DFT results

InGaZnO4 (amorphous, quench rate = 3 K/ps), In atom (bonded to 5 O; to 6 O without the defect; 2.14 Å from the defect) at an O vacancy (charge 0; the missing O was bonded to 3 In; nearest metals In at 1.9 Å, In at 2.0 Å, In at 2.1 Å, Zn at 2.9 Å and Ga at 3.4 Å) | HSE06 on r2SCAN geometries (remark: such values missed their lab check, which had only other elements; a learned potential made the glass) | quadrupole coupling C_Q of ¹¹⁵In -221 MHz